Simulation summary

Si substituting for Mo at the (114)[1-10] symmetric tilt grain boundary in C11b MoSi2, substituting for Mo on the boundary plane, one antisite atom per 0.81 nm² / r2SCAN (remark: not checked against measurements) / segregation energy from a substitutional site in bulk MoSi2 (negative if bound): -2.29 eV